| crystal | system | functional | result |
|---|---|---|---|
| cubic BaMoO3 | bands: r2scan, kelvin: 600 | r²SCAN+DMFT on the frontier bands at 600 K, paramagnetic | PM-phase bandgap E_g with the frontier bands treated in DMFT 0.0 eV |
| pyrochlore Lu2V2O7 | bands: r2scan, kelvin: 300 | r²SCAN+DMFT on the frontier bands at 300 K, paramagnetic | PM-phase bandgap E_g with the frontier bands treated in DMFT 1.97 eV; paramagnetic-state persistent on-site moment (one Cartesian component) from dynamical mean-field theory on the frontier bands 1 μB |
| hollandite KV4O8 | bands: r2scan, kelvin: 600 | r²SCAN+DMFT on the frontier bands at 600 K, paramagnetic | PM-phase bandgap E_g with the frontier bands treated in DMFT 0.0 eV; paramagnetic-state persistent on-site moment (one Cartesian component) from dynamical mean-field theory on the frontier bands 1.1 μB |